First-principles data

Compound, Symmetry, Case, Theory, Result
NbTaO₅, #26, (010)-plane biaxial strain: +2.4%, DFT (PBEsol), minimum optical phonon frequency ω_min at the Γ point (imaginary modes negative) 30.16 cm⁻¹; average high-frequency dielectric constant 4.151; polarization-averaged long-wavelength refractive index 2.037
wurtzite indium antimonide, -, uniaxial strain ε = +0.8% along [11̄00], DFT (PBE), minimum optical phonon frequency ω_min at the Γ point (imaginary modes negative) 25.35 cm⁻¹
La₂ZnP₂Te, #187, -, DFT (PBE), minimum optical phonon frequency ω_min at the Γ point (imaginary modes negative) 35.94 cm⁻¹
Ni₂Co₂GeSi₃, #6, -, MACE-MPA-0 (machine-learned potential), minimum optical phonon frequency ω_min at the Γ point (imaginary modes negative) 133.9 cm⁻¹
CdCl₂ (cadmium chloride), -, "isolated sheet, uniaxially strained in-plane by +2%, normal to a shortest lattice vector", DFT (PBEsol), minimum optical phonon frequency ω_min at the Γ point (imaginary modes negative) 123.0 cm⁻¹
Ga3Al2PAs4, R3m, -, GFN1-xTB (tight binding), minimum optical phonon frequency ω_min at the Γ point (imaginary modes negative) 38.04 cm⁻¹
Cr₂LiK₃O₈, #164, -, PET-OMat-S+D3(BJ) (machine-learned potential), minimum optical phonon frequency ω_min at the Γ point (imaginary modes negative) 42.86 cm⁻¹
Na2CdSn, P63/mmc, -, DFT (PBEsol), minimum optical phonon frequency ω_min at the Γ point (imaginary modes negative) 33.49 cm⁻¹
cassiterite (tin dioxide), -, (110)-plane biaxial strain: +1%, SevenNet-0 (machine-learned potential), minimum optical phonon frequency ω_min at the Γ point (imaginary modes negative) 118.2 cm⁻¹
Ti4SiGe3, Cm, -, MACE-MPA-0 (machine-learned potential), minimum optical phonon frequency ω_min at the Γ point (imaginary modes negative) 98.81 cm⁻¹
AlI₃ (aluminum iodide), -, isolated sheet, r2SCAN meta-GGA, minimum optical phonon frequency ω_min at the Γ point (imaginary modes negative) 50.70 cm⁻¹
SnInSr, #194, -, DFT (PBEsol), minimum optical phonon frequency ω_min at the Γ point (imaginary modes negative) 34.79 cm⁻¹